{"compound": "hexagonal MgZnO₂", "space_group": "No. 187", "system": "under 4 GPa", "observed": "Mg0.5Zn0.5O (alloy): band gap 4.5 eV (film, metastable solid solution)", "method": "HSE", "computed E_g [eV]": 2.90}
{"compound": "orthorhombic Ru₂AlNi", "space_group": "No. 25", "method": "HSE", "computed E_g [eV]": 0.00}